Computed values

- clean TiC(100) with adsorbed SiCl4, non-dissociative adsorption, θ = 0.82 nm⁻²: rev-vdW-DF2 shortest Si-C bond length between adsorbate and surface 1.84 Å
- a-In-Ga-Zn-O (In:Ga:Zn = 2:1:3) containing an H_i defect, 162-atom supercell, sample 2, EF at the CBM, referenced to ½H2: HISS (remark: a learned potential made the glass; the activation energy is too high, to judge by measurements) formation plus migration energy for long-range diffusion, from the lowest-energy site, charge state +1 0.29 eV
- C-substituted Mo(111) (one host atom replaced in the top layer), C displaced from the lattice site after relaxation: rev-vdW-DF2 C height above the topmost atoms of the clean surface -0.47 Å, displacement Δr of C from its nominal lattice site 0.97 Å, distance between C and the closest Mo atom 2.10 Å, Bader charge on C -1.15 e, maximum displacement of the host atoms 0.18 Å
- bare Co(0001) surface, reaction [C5H7O2]* + MoCl5 → Cl* + [C5H7O2]MoCl4* at a full inhibitor layer of acetylacetone (enol) (bound by Hacac → C5H7O2* + ½ H2; 2.7 per nm²), 1.47 nm² surface unit cell, gas-phase pressure of 10 Pa: transition-state theory on r²SCAN+rVV10 (remark: not checked against measurements; each molecule is taken to wait as the bound ion; from a constrained structure, not a true saddle; the adsorbed precursor is ionized, so this holds only at about one per cell; the product can fall back, so it assumes a further step that takes 1 s; the rate leaves out the wait in a deeper state, so may be far too fast; the top may be a constrained point on the way into the layer; with estimated vibrations) base-10 logarithm of the per-site net rate in s⁻¹ at 250 °C, assuming no competing reactions -3.9, base-10 logarithm of the per-site net rate in s⁻¹ at 400 °C, assuming no competing reactions -2.8, base-10 logarithm of the per-site net rate in s⁻¹ at 550 °C, assuming no competing reactions -3.4
- sublimation 1/2 Al2(C8H15N2)2(Et)4(s) → AlC12H25N2(g) (C8H15N2 has SMILES CCC(C)N=C1CCC[N-]1), crystal of discrete molecules packed in P21/c, 2 f.u. in the primitive cell: r²SCAN+rVV10//rev-vdW-DF2 (remark: the same calculation in rev-vdW-DF2 missed its lab check on differences between like compounds) static sublimation energy without vibrational contributions 146.2 kJ/mol, estimated sublimation enthalpy ΔH_sub at 298 K (static ΔE_sub − 2RT) 141.2 kJ/mol
- Pt substitutional at the Se site of freestanding single-layer 2H-MoSe2: HSE (remark: such sites, shapes and spins missed their lab check) M_tot (spin only, q = -1) 1 μ_B, shortest Pt–Mo bond length, charge state -1 2.59 Å, Bader charge on Pt (q = -1) -0.54 e
- gas-phase reaction B(iBu)Cl2 → BHCl2 + Me2C=CH2: r²SCAN-D4//PBE0-D3(BJ) (remark: the same calculation in ωB97M-V missed its lab check) single-step enthalpy barrier at 298 K 127.7 kJ/mol
- wurtzite-structure Al0.67Sc0.33N containing 2.08 at.% calcium and 2.08 at.% hafnium relative to total cations, fully relaxed Al30Sc16HfCaN48 supercell, one special quasi-random structure: r²SCAN+rVV10 (remark: this method missed its lab check) electromechanical coupling coefficient k_t² 22.2 %
- gas-phase dissociative ionization e⁻ + IrCp(CO)(SMe2) → IrCp(SMe2) + CO⁺ + 2 e⁻: B2GP-PLYP-D3(BJ)//ωB97X-D3(BJ) (remark: not checked against measurements; a ground state's spin is unsure) thermochemical onset at 0 K 17.15 eV
- gaseous CrO2I2⁻, doublet, anion of: diiododioxochromium: ωB97X-D3(BJ) Hirshfeld charge q(Cr) 0.46 e, Hirshfeld charge on each O atom -0.39 e, Hirshfeld charge on each I atom -0.34 e, Hirshfeld spin density on Cr 1.04, Hirshfeld spin population on each O atom -0.05, Hirshfeld spin population on each I atom 0.03
- H-terminated Si(100)-(2×1) (one H per dimer atom), band of the symmetric C-H stretch of CH2 bonded to two C (mixed with the symmetric C-H stretch of CH2 bonded to C and Si; one mode per cell) at the reacting site after the step Si-H* + Si(nPr)Cl3 → Si-Si(nPr)Cl2* + HCl, 1.2 nm² supercell: rev-vdW-DF2 (remark: not checked against measurements; the product may have lower forms) infrared intensity per cell for polarization perpendicular to the surface 3.3 km/mol
- amorphous HfO2 with 6.7 OH per nm², (cyclopentadienyl)tris(dimethylamido)hafnium adsorbed on a full inhibitor layer of butylphosphonic acid (bound by BuPO3H2 + OH* → PC4H10O3* + H2O; 3.3 per nm²), 1.19 nm² cell: transition-state theory on rev-vdW-DF2//r²SCAN+rVV10 (remark: not checked against measurements; one patch of a glass that a learned potential made; with estimated vibrations) Arrhenius desorption activation energy of the intact molecule at 250 °C 0.67 eV, log10 of the molecular desorption rate constant in s⁻¹ at 150 °C 11.1, log10 of the molecular desorption rate constant in s⁻¹ at 250 °C 12.6